{"formula": "TiPtSi2", "sg": "Pmn2_1, #31", "case": "(100) surface, d_slab = 4.0 Å", "xc": "r2SCAN+SOC", "remark": "doubtful: it includes the strain energy of another functional's geometry", "surface energy [J/m2]": 1.2}
{"formula": "La3Zn2Sn2", "sg": "Immm, #71", "case": "(010) surface, d_slab = 9.0 Å", "xc": "r2SCAN", "surface energy [J/m2]": 1.1}
{"formula": "potassium azide (KN3)", "sg": "R-3m, #166", "case": "(11-20) surface, d_slab = 8.3 Å", "xc": "optB88-vdW", "surface energy [J/m2]": 0.3}
{"formula": "LaCoBC", "sg": "P4/nmm, #129", "case": "(100) surface, d_slab = 9.3 Å", "xc": "HSE06", "remark": "doubtful: it includes the strain energy of another functional's geometry", "surface energy [J/m2]": 1.1}
{"formula": "VW2GeSi5", "sg": "I4mm, #107", "case": "(110) surface, d_slab = 4.5 Å", "xc": "r2SCAN", "surface energy [J/m2]": 2.2}
{"formula": "LaAg2Zn", "sg": "R-3m, #166", "case": "(11-20) surface, d_slab = 11.4 Å", "xc": "PET-OMat-S (machine-learned potential)", "surface energy [J/m2]": 0.8}
{"formula": "Ti2GeO6", "sg": "C2/c", "case": "(110) surface, 7.7 Å film", "xc": "PBEsol+U", "remark": "doubtful: it includes the strain energy of another functional's geometry", "surface energy [J/m2]": 0.2}
{"formula": "BaRhPdSb2", "sg": "P4/nmm", "case": "(100) surface, 4.7 Å film", "xc": "HSE06", "remark": "doubtful: it includes the strain energy of another functional's geometry", "surface energy [J/m2]": 0.6}
{"formula": "ScRhCoSi2", "sg": "I-4m2", "case": "(100) surface, 3.8 Å film", "xc": "PET-OMat-S (machine-learned potential)", "surface energy [J/m2]": 1.9}
{"formula": "IrNi5Zn4", "sg": "P4/mmm, #123", "case": "(110) surface, d_slab = 7.4 Å", "xc": "PBEsol", "surface energy [J/m2]": 2.2}
{"formula": "La2ZnIn", "sg": "P4/mmm", "case": "(110) surface, 13.3 Å film", "xc": "r2SCAN", "surface energy [J/m2]": 0.9}
{"formula": "NaFeP", "sg": "P4/nmm, #129", "case": "(101) surface, d_slab = 9.8 Å", "xc": "PBEsol", "surface energy [J/m2]": 1.3}
{"formula": "Pd4As", "sg": "P-42_1c, #114", "case": "(001) surface, d_slab = 11.3 Å", "xc": "PET-OMat-S (machine-learned potential)", "surface energy [J/m2]": 1.3}
{"formula": "Au3Sb2", "sg": "Ibam", "case": "(010) surface, 17.0 Å film", "xc": "PBEsol", "surface energy [J/m2]": 0.5}
{"formula": "Pd4Au5", "sg": "I4/mmm, #139", "case": "(100) surface, d_slab = 17.0 Å", "xc": "PBEsol", "surface energy [J/m2]": 1.7}
{"formula": "RhCu5Al6", "sg": "Cmmm, #65", "case": "(010) surface, d_slab = 6.3 Å", "xc": "PBEsol", "surface energy [J/m2]": 1.3}
{"formula": "NiAuSn2", "sg": "Pmmn, #59", "case": "(100) surface, d_slab = 7.7 Å", "xc": "r2SCAN", "surface energy [J/m2]": 0.7}
{"formula": "chalcopyrite GaAlAs2", "case": "(110) surface, d_slab = 18.0 Å", "xc": "LDA", "remark": "doubtful: it includes the strain energy of another functional's geometry", "surface energy [J/m2]": 0.9}
{"formula": "RuRh4", "sg": "R-3m, #166", "case": "(10-11) surface, d_slab = 9.2 Å", "xc": "PET-OMat-S (machine-learned potential)", "surface energy [J/m2]": 2.5}
{"formula": "Pd3Zn2O8", "sg": "C2/m, #12", "case": "(110) surface, d_slab = 10.0 Å", "xc": "PBEsol", "surface energy [J/m2]": 1.3}
{"formula": "IrBiS", "sg": "Pca2_1, #29", "case": "(100) surface, d_slab = 12.3 Å", "xc": "HISS+SOC", "remark": "doubtful: it includes the strain energy of another functional's geometry", "surface energy [J/m2]": 1.1}
{"formula": "CsRbY2Se4", "sg": "P-6m2, #187", "case": "(11-20) surface, d_slab = 6.3 Å", "xc": "r2SCAN", "surface energy [J/m2]": 0.6}
{"formula": "PtSeTe", "sg": "P3m1, #156", "case": "(11-20) surface, d_slab = 9.9 Å", "xc": "PET-MAD-S 1.6 (machine-learned potential)", "surface energy [J/m2]": 0.9}
{"formula": "CaFeCoC2", "sg": "I-4m2", "case": "(100) surface, 10.2 Å film", "xc": "PBEsol", "surface energy [J/m2]": 2.3}
{"formula": "Nb4VC5", "sg": "C2/m, #12", "case": "(110) surface, d_slab = 11.8 Å", "xc": "HSE06", "remark": "doubtful: it includes the strain energy of another functional's geometry", "surface energy [J/m2]": 3.2}
{"formula": "TiPt5", "sg": "Cmmm, #65", "case": "(100) surface, d_slab = 7.7 Å", "xc": "HISS", "remark": "doubtful: it includes the strain energy of another functional's geometry", "surface energy [J/m2]": 2.4}
{"formula": "Co2WSi2", "sg": "I4/mmm", "case": "(100) surface, 5.3 Å film", "xc": "MACE-MPA-0 (machine-learned potential)", "surface energy [J/m2]": 2.3}
{"formula": "HfCoSi", "sg": "Pnma", "case": "(010) surface, 7.6 Å film", "xc": "PBEsol", "surface energy [J/m2]": 2.8}
{"formula": "ZrCoSi", "sg": "P4/nmm", "case": "(100) surface, 13.0 Å film", "xc": "r2SCAN", "surface energy [J/m2]": 2.4}
{"formula": "CoPt4Ni4", "sg": "I4/mmm, #139", "case": "(100) surface, d_slab = 11.9 Å", "xc": "MACE-MPA-0 (machine-learned potential)", "surface energy [J/m2]": 2.1}
{"formula": "Hf3ZrC2N2", "sg": "C2/m, #12", "case": "(010) surface, d_slab = 6.5 Å", "xc": "PET-OMAD-S (machine-learned potential)", "surface energy [J/m2]": 3.2}
{"formula": "KZn4P3", "sg": "R-3m, #166", "case": "(11-20) surface, d_slab = 4.0 Å", "xc": "HSE06", "surface energy [J/m2]": 0.4}